Formula, Space group, Theory, Remark, Magnetization M [Bohr magnetons per atom]
Ni₄Re, I4/m, DFT-r2SCAN, -, 0.0
MnPt, I4₁/amd, DFT-PBE, -, 0.0
Al₂EuS₄, Cccm, DFT-r2SCAN, the magnetic order is undecided, 1.0
CsO₂Ti, Fd3̄m, DFT-r2SCAN, -, 0.2